First-principles data

| compound | case | theory | remark | result |
|---|---|---|---|---|
| electron-induced heterolysis of gas-phase Ru(NH<sub>3</sub>) into the Ru anion and the NH<sub>3</sub> cation | - | PBE0-D3(BJ)//ωB97X-D3(BJ) | not checked against measurements; a ground state's spin is unsure; an atom's spin-orbit lowering may be too small | E<sub>th</sub> (thermochemical, 0 K) 9.65 eV |
| amorphous In-Zn-O with In:Zn = 1:3 | O atom (bonded to 4 Zn; 3.95 Å from the defect) at interstitial H (charge +1; as a hydroxyl; nearest metals Zn at 2.4 Å, Zn at 2.5 Å, Zn at 2.6 Å, In at 2.7 Å and Zn at 2.8 Å) | r2SCAN | not checked against measurements; a learned potential made the glass; includes a lasting rearrangement of the glass; without the cell's charged background, about 0.2 eV higher per unit of positive charge; with the core hole its sign may differ | initial-state chemical shift of the O 1s binding energy from its mean in the defect-free film 0.08 eV; initial-state O 1s core-level binding energy shift relative to the same atom in the defect-free structure 0.11 eV |